Crystal, Space group, System, Method, Mean density of states in a window of roughly ±0.2 eV centred on E_F [states/eV per atom]
Zr6NiGa2, #189, at a pressure of 6 GPa, OFR2, 1.058
MoCu5, Cmmm, on the lattice of MoNi5, AM05, 0.940